Computed values

Formula	Symmetry	System	Functional	Remark	Result
polar Pca2_1 ZrO₂(001) slab between the (110) faces of two molybdenum electrodes shorted together	-	8 cation planes thick, bcc Mo strained to fit the film, abrupt single-domain model, polarization counted from cubic fluorite, with 1/2 N added for each outermost cation at its top interface, polarized toward the top interface, planes counted from the interface that the polarization points away from	r²SCAN+rVV10	not checked against measurements	layer-averaged cation Bader charge (cation layer 1) 2.44 e; layer-averaged cation Bader charge (cation layer 2) 2.68 e; layer-averaged cation Bader charge (cation layer 3) 2.68 e; layer-averaged cation Bader charge (cation layer 4) 2.68 e; layer-averaged cation Bader charge (cation layer 5) 2.68 e; layer-averaged cation Bader charge (cation layer 6) 2.68 e
the reaction Rh(EtCp)(chd)* → Rh(EtCp)* + chd* on Rh(111) precovered with 7.6 O per nm²	-	1.57 nm² cell, chd: 1,3-cyclohexadiene	rev-vdW-DF2	this method missed its lab check on clean surfaces' barriers; the layer rearranges into a lower form than its reference; includes a transfer of charge that depends on the cell, and is probably overstated; the layer has a lower arrangement that the search missed; counts from the reactant's rearranged layer; the top may be too high, as its layer is in a higher form than the reactant's; the search may have missed a lower arrangement of the layer; DFT didn't follow the whole path	barrier height from the adsorbed reactant to the transition state 0.89 eV
the transition state for diffusion of S into the Ta(110) surface	-	1.6 S atoms/nm², between its most stable site up to 2.15 Å deep and that 2.15 to 4.3 Å deep	rev-vdW-DF2	the saddle leads to a state with a displaced host atom	frequency ν of the softer of the two S vibrations perpendicular to the diffusion path, host held fixed 372 cm^-1; wavenumber ν̃ of the higher of two localised S modes across the path in a static lattice 541 cm^-1
glassy AlOF	-	ligand transfer F* + AlH(CH3)2 → H* + AlF(CH3)2, which hands H to a top Al atom (originally bonded to 4 F and 2 O), 1.39 nm² slab cell	HSE06-D3(BJ)//r²SCAN+rVV10	not checked against measurements; one site of one small amorphous model; the starting site has a lower form	ΔE of the deepest bound state found vs. the separated reactants -2.28 eV
an extra Rh atom in amorphous Na2Si2O5	-	charge +2, Fermi level at mid-gap, mean over cells' lowest sites	DFT-r2SCAN	not checked against measurements; a learned potential made the glass	solution energy referenced to bulk Rh 2.72 eV; E_sol vs. isolated Rh atom -2.68 eV
In-Zn-O in the amorphous phase (In:Zn at. ratio 5:1)	-	In atom (bonded to 6 O at 2.11 to 2.45 Å), pristine structure from quench run 4	DFT-r2SCAN	such values missed their lab check, which had only other elements; a learned potential made the glass	¹¹⁵In nuclear quadrupole coupling constant (C_Q) 153 MHz; asymmetry ηQ of the quadrupole coupling tensor 0.89
SiH₂Cl* on Co/Si-terminated CoSi(100) bearing 1.3 pre-adsorbed N,N′-diisopropylacetamidinate (iPr-amd) ligands per nm²	-	1.56 nm² cell, iPr-amd: N,N'-diisopropylacetamidinate	RPBE//rev-vdW-DF2	the same calculation in rev-vdW-DF2 missed its lab check on clean surfaces; the clean surface's cell may differ in width	adsorption energy difference from the bare surface (positive if weaker) 0.05 eV
tetragonal (P42/nmc) phase of Hf₀.₅Zr₀.₅O₂ doped with Ba on 3.12% of cation sites, with 1.56% of the O sites vacant for charge compensation	-	+2% biaxial strain relative to the polar phase's (001) plane, lowest-energy orientation for this phase, one Zr₁₆Hf₁₅BaO₆₃ SQS cell	HSE06 on r²SCAN+rVV10 geometries	the same calculation in r2SCAN+rVV10 missed its lab check; the tetragonal cell is distorted, and is tetragonal only on average	energy relative to the polar orthorhombic Pca2_1 film 47.4 meV per formula unit
second transition state in the aqueous cleavage of the Si-N bond of Si(OH)F2-NHSiH3 (a cluster model of silicon nitride) by HO2⁻ (keeping its O-O bond)	-	3 further explicit waters, etchant at 1 mol/L, associative path; at this point: H transfer	ωB97M-V/SMD//B3LYP-D4	-	WBI(Si–N_leaving) 0.52; partial charge on the central Si from IAO population analysis 1.92 e; q_IAO(leaving N) -1.08 e
pristine Pd(111)	-	F atom (in F5W; bonded to W; F-W 1.87 Å) of the adsorbed product of the step WF6 → WF5* + F*, coverage = 0.95/nm2	r²SCAN ΔSCF on r²SCAN+rVV10 geometries	not checked against measurements; the product may have lower forms; a charge-transfer final state, so the main line may lie higher	ΔBE(F 1s) vs. F bonded to W in WF₆(g) (adsorbate-free surface work function Φ added) -4.90 eV; F 1s BE shift due to final-state effects, referenced to F bound to W in WF₆ vapor (WF of the adsorbate-free surface added to the BE) -2.69 eV
HfSiO₄	I4₁/amd	C_O defect	DFT-r2SCAN	this charge state isn't settled	nearest-neighbor C-O distance (charge state +1) 1.59 Å; C dopant offset from the lattice site at q = +1 0.77 Å
gaseous MoEt	-	name: ethylmolybdenum	binary-encounter-Bethe (BEB) theory on G0W0 levels//ωB97X-D3(BJ)	not checked against measurements	k_ion (Maxwellian electrons, kBT = 2 eV) 1.4e-15 m³/s; k_ion (Maxwellian electrons, kBT = 3 eV) 7.5e-15 m³/s; k_ion (Maxwellian electrons, kBT = 5 eV) 3.4e-14 m³/s; k_ion (Maxwellian electrons, kBT = 10 eV) 1.3e-13 m³/s
NiAl	Pm-3m	under a constant hydrostatic pressure of 8 GPa, in tension along [100], other stresses relaxed, stress and strain counted from the hydrostatic state	DFT-PBEsol	past the first instability in r2SCAN	Cauchy stress at 37.5% tensile strain 33.6 GPa
bare Ge(100), with buckled dimers (p(2×2))	-	C atom (in C2H5; bonded to 3 H and C) of reacted GaEt3 (split into C4H10Ga (on Ge) and C2H5 (on Ge)), coverage 0.78 per nm²	r²SCAN+rVV10	other products may be lower	C-H bond distance 1.09 Å; C-C bond distance 1.52 Å; height along the surface normal, measured from the adsorbate-free slab's topmost heavy atom 1.2 Å
gas-phase dissociative ionization e⁻ + MnCp(CO)(PH3) → MnCp(PH3)⁺ + CO + 2 e⁻	-	-	ωB97M-V//ωB97X-D3(BJ)	not checked against measurements; a ground state's spin is unsure	thermodynamic threshold energy at 0 K 6.11 eV
HCl adsorbed at 1.0 nm⁻² on hydroxylated bixbyite Y₂O₃(111) bearing 3.1 bridge-bonded OH per nm²	-	removal of one surface atom as H2O(g), 1.94 nm² slab cell	rev-vdW-DF2//r²SCAN+rVV10	not checked against measurements; a rebuilt layer, which a real surface needn't reach; an upper bound	ΔE_rem (minimum over sites found, any ligands supplied by the surface) 1.83 eV